TiSi2O6 in C2/c, Si vacancy by r²SCAN with HSE06 band edges → number of unpaired electrons per defect of charge -4 0.00
cassiterite (SnO₂), In_{Sn}–Hᵢ by PBE0 → E(+/0) - E_VBM 0.64 eV
lanthanum gallium nitride (La₂GaN₃) in C2/c, Mg_{La} center, Wyckoff position 8f (0.24, 0.21, 0.85) by r²SCAN with HSE06 band edges → number of unpaired electrons per defect of charge +2 1, number of unpaired electrons per defect of charge +1 0.00, number of unpaired electrons per defect of charge -1 0.00
ZnCd₂Te₂Se in Cmc2₁, (110) facet, terminated by ZnSe over CdTe, from the bulk band edges by r²SCAN+rVV10 → ionisation energy 5.6 eV
Sr2CuGaO3S in P4/nmm, S vacancy by DD-RSH-CAM (remark: further charges may be stable) → E(2+/+) - E_VBM 1.20 eV, E_CBM - E(2+/+) 1.89 eV, E(+/0) - E_VBM 1.24 eV, E_CBM - E(+/0) 1.85 eV
MgCuSn intermetallic in F4̄3m, (110) facet, terminated by MgCuSn over MgCuSn by r²SCAN → mean of the two principal surface stresses (tension positive) 0.7 N/m
Ir2B3 in P63/mmc, (0001) surface, ending in B over Ir by r²SCAN → work function 4.8 eV
uranium iridium antimonide (U₃Ir₃Sb₄) in I4̄3d, pair of Sb_U and U_Sb antisite defects, charge: 0 by r²SCAN (remark: Another defect let the crystal relax to a form that is 4 meV per atom lower, so the crystal may be unstable, though in a metal so small a gain may come from the sampling of k-points) → formation energy of a close antisite pair 1.93 eV
Mg4ZnSe5 in R3m, (01-120) surface, ending in Mg4ZnSe5 over Mg4ZnSe5, from the bulk band edges by HSE06 → electron affinity 3.5 eV
MoK₂OCl₅ in Pnma, (100) facet, terminated by a half layer of O₂Cl₂ over Mo, 2 Cl, 2 K, Cl, 2 Cl, Cl, 2 K, 2 Cl, Mo and O₂Cl₂ by r²SCAN+rVV10 → atom-projected moment m of the Mo atoms closest to the surface 0.38 Bohr magnetons
Cu3Sb0.75As0.25S4 in I-42m, random alloy by HSE06 (remark: The semilocal gap was 0.08 eV narrower at other k-points than at the end members' valleys, so the gap is too wide by about that) → bandgap to the lowest conduction state at the zone-edge wave vector (0.5, 0.5, 0.5) 0.76 eV
calcium zirconium oxide (Ca₂ZrO₄) in Pbam, (010) facet, terminated by O over Ca, from the bulk band edges by HSE06 → electron affinity 0.3 eV
trigonal Mo₂HfO₈ in P3̄1c, Nb_{Hf} center, 4f position, fractional coordinates 1/3, 2/3, 0.03 by r²SCAN+rVV10 with HSE06 band edges → E(+/0) - E_VBM 3.54 eV, E_CBM - E(+/0) 1.12 eV, E(0/-) - E_VBM 4.22 eV, E_CBM - E(0/-) 0.44 eV
CsAg3Se2 in C2/m, (010) surface, ending in CsAg3Se2 over CsAg3Se2, from the bulk band edges by r²SCAN+rVV10 → electron affinity 3.9 eV
Ca4Sb2S in I-42d, (110) surface, ending in Ca (out of CaSb) over Ca, Sb (out of CaSb) and S, from the bulk band edges by r²SCAN+rVV10 → electron affinity 1.1 eV
yttrium selenide (YSe₂) in P2₁/c, (001) facet, terminated by YSe₂ over YSe₂ by r²SCAN → mean of the two principal surface stresses (tension positive) 0.0 N/m
BaSe in Pm-3m, (110) surface, ending in BaSe over BaSe by r²SCAN+rVV10 → energy of occupied surface states above the valence band maximum 0.43 eV, mean of the two principal surface stresses (tension positive) 0.9 N/m
MgZn2-type Ru₂Sm, (101̄0) facet, terminated by Sm₂Ru over 2 Ru by r²SCAN → Sm surface-atom displacement along the outward normal, referenced to the slab center 0.19 Å, Ru surface-atom displacement along the outward normal, referenced to the slab center -0.11 Å
Ni2VGa in Fm-3m, neutral Ga vacancy, Ga-rich by r²SCAN → E_f 2.1 eV
bismoclite (BiOCl), Hᵢ center, defect formation energy minimized over growth conditions by r²SCAN+rVV10 with HSE06 band edges → energy of formation for net charge +1 with the electron chemical potential at the VBM -1.00 eV, energy of formation for net charge -1 with the electron chemical potential at the VBM 5.58 eV
A15 V₃Si in Pm3̄n, (100) facet, terminated by V₂Si over V and, on the other side, terminated by V over V₂Si by r²SCAN → average surface energy of the two slab faces 2.51 J/m2, average of the principal surface stresses (mean of both faces, tension positive) 2.6 N/m
LaCN₂Cl in P2₁/m, Mg_{La} center by r²SCAN with HSE06 band edges (remark: further charges may be stable) → no-phonon line energy for electron trapping by the defect in charge state 0 3.68 eV, relaxation energy E_rel (electron capture, initial charge 0) 0.77 eV, ⟨ħω⟩ (e⁻ capture, initial q = 0) 58 meV, lower limit on the Huang–Rhys factor for electron capture by a center of charge 0 13.1, classical activation energy for non-radiative electron capture by a centre of charge 0 2.78 eV, free-to-bound emission peak (radiative electron capture, initial q = 0) 2.92 eV
potassium terbium copper sulfide (KTb₂CuS₄) in Cmcm, (001) facet, terminated by KCuS over S, from the bulk band edges by r²SCAN (remark: 4f levels left out) → ionisation energy 4.4 eV
BaGe₄O₉ in P321, Geᵢ center by r²SCAN with HSE06 band edges (remark: further charges may be stable) → E(4+/2+) - E_VBM 2.39 eV, E_CBM - E(4+/2+) 2.80 eV, E(2+/0) - E_VBM 4.11 eV, E_CBM - E(2+/0) 1.09 eV